DFT results

MgPb₂SSe₂ (space group Cmc2₁) by r2SCANh -> calculated smallest direct gap 1.843 eV
CsHgInCl₆ (space group P312) by DFT (r2SCAN) -> calculated smallest direct gap 3.384 eV
ordered Cs₀.₄Na₀.₆Br (space group C2/m), lattice fixed to that of Rb₂Na₃Br₅ by hybrid DFT (HSE06) -> calculated smallest direct gap 5.235 eV
C20H14N4 (space group P-1) by vdW-DF2 -> calculated smallest direct gap 2.089 eV